{"compound": "CoNi2Ir", "space_group": "#123", "method": "PET-OMat-S (machine-learned potential)", "remark": "doubtful: the cell and its end members may not have kept one structure", "mixing energy relative to CoIr3 and CoNi3 in the Pm-3m structure [meV/atom]": 24.47}